Simulation summary

| crystal | case | functional | remark | log10 of the reverse rate coefficient in s⁻¹ per surface site at 300 °C, for unit coverages of the reacting species |
|---|---|---|---|---|
| the reaction HCOOH* → CHOH* + O* on Mo(110) precovered with 5.3 Cl per nm² | 1.12 nm² cell | harmonic transition-state theory on RPBE//rev-vdW-DF2 | the barrier may be too high, as the path starts above the reactants' lowest state; the layer rearranges into a higher form than its reference, and a lower one may exist | 1.7 |
| reaction Ru(EtCp)(dmpd)* + H* → Ru(dmpd)* + EtCpH* on Ru(0001) | EtCpH: 1-ethylcyclopentadiene, dmpd: 2,4-dimethylpentadienyl | harmonic transition-state theory on RPBE//rev-vdW-DF2 | the path may rise further; only an estimate, as no saddle converged | -4.9 |